Computed values

With MACE-MPA-0 (machine-learned potential), we obtain for Ba3HfPb2O9 (P4/mmm) (remark: without LO-TO splitting) a highest-frequency Γ mode without LO–TO splitting of 651 1/cm.

With r2SCAN+rVV10, we obtain for WMoTeSe3 (P1) (uniaxial [001] strain of +2%, laterally clamped) an average nearest-neighbour interatomic distance of 2.567 angstrom, a shortest Se–neighbor distance in the first coordination shell of 2.536 angstrom and a first-shell Se bond distance (max.) of 2.558 angstrom.

With rev-vdW-DF2, we obtain for PbBr2 (Pnma) (+2% axial strain in the [100] direction) a strain energy E_s of 0.878 meV/atom and a σ_uniaxial (tensile > 0) of 0.410 GPa.

With DFT-PBEsol, we obtain for CoCu (P-6m2) a lowest Γ-point phonon frequency excluding acoustic modes (imaginary reported as negative) of 122.9 1/cm.

Calculations on WC2 (P6222) with DFT-PBE yield a N(E) within ~0.2 eV of E_F of 0.324 states/eV per atom.

With DFT-r2SCAN, we obtain for HfTi2VS8 (Pmmm) a net magnetization of 0.1 μ_B/atom.

Calculations on PdGeO2 (R-3m) ((0001) biaxial strain, ε = -1.2%) with DFT-PBEsol yield a unit cell dimension a of 2.943 angstrom, a unit-cell edge length c of 19.00 angstrom, a mass per unit volume of 7.377 g/cm3, an average nearest-neighbour interatomic distance of 2.025 angstrom, a shortest Ge–neighbor distance in the first coordination shell of 1.989 angstrom and a first-shell Ge bond distance (max.) of 1.989 angstrom.

With SevenNet-l3i5 (machine-learned potential), we obtain for PbAl2SnO6 (P-3m1) a ΔH_f of -1.9 eV/atom.

Calculations on CoPtPd2Si4 (Pm) (-0.75% uniaxial strain along [001]) with MACE-MPA-0 (machine-learned potential) yield a strain energy E_s of 0.347 meV/atom and a σ_uniaxial (tensile > 0) of -1.046 GPa.

With RPBE+D4, we obtain for wurtzite AlN (P63mc) (+1.2% shear strain between [0001] and [1-100]) a lowest Γ-point phonon frequency excluding acoustic modes (imaginary reported as negative) of 233.5 1/cm and a mean high-frequency relative permittivity of 4.470. In the lab, unstrained AlN (P63mc) shows an electronic permittivity of 4.6.

Calculations on ordered In0.5Ga0.5N (P3m1) with GFN1-xTB (tight binding) yield an average volume per atom of 15 Å^3/atom.

With DFT-PBEsol, we obtain for GdGa2AlO6 (R3) (+0.75% axial strain in the [0001] direction) a maximum local spin moment of 6.780 μB, a strain energy E_s of 0.329 meV/atom and a σ_uniaxial (tensile > 0) of 1.652 GPa.

Calculations on Fe3IrPtNi (P4mm) (lattice fixed to that of Fe3CoPtNi) with DFT-PBEsol yield an average nearest-neighbour interatomic distance of 2.436 angstrom and a ⟨d⟩ from the Ir site to its 14 NNs of 2.684 angstrom.

With DFT-PBEsol, we obtain for Y3Sc3GaN7 (R3m) (remark: doubtful: the gap is so narrow that the bands may be inverted) a harmonic mean of the directional hole effective masses of 0.497 m₀.

With DFT (LDA), we obtain for ordered Zr0.5Ti0.5S2 (P-3m1) an average volume per atom of 19 Å^3/atom.

With HSE06@PBE, we obtain for Hf3GeO8 (P-4m2) (at a pressure of 12 GPa) a computed lowest direct bandgap of 2.633 eV.

With DFT-PBEsol, we obtain for K3Na3Cu6As4 (Cm) (-2.25% biaxial strain in the (001) plane) a harmonic mean of the directional hole effective masses of 0.458 m₀, a strain energy E_s of 2.719 meV/atom and a direction-averaged in-plane stress σ_ip (positive for tension) of -0.867 GPa.

Calculations on MoWO5 (Amm2) with DFT (LDA) yield an average volume per atom of 13 Å^3/atom.

With DFT-PBEsol, we obtain for Ta3SbN4O4 (Cm) an average volume per atom of 14 Å^3/atom.

Calculations on K2TlBiCl6 (Fm-3m) with AM05 yield an average volume per atom of 37 Å^3/atom.

With DFT-r2SCAN, we obtain for Ti3VO8 (Cm) (-3% biaxial strain in the (001) plane, other dimensions held) a net magnetization of 0.1 μ_B/atom.

With DFT (LDA), we obtain for Sb2Te3 (R-3m) a lowest Γ-point phonon frequency excluding acoustic modes (imaginary reported as negative) of 52.57 1/cm.

With PBE0@PBE, we obtain for MgPbGe2N4 (Cm) (at 8 GPa) a computed energy gap of 2.5 eV.

With SevenNet-0 (machine-learned potential), we obtain for Zr2SnSiO8 (Pmmm) a ΔH_f of -2.6 eV/atom.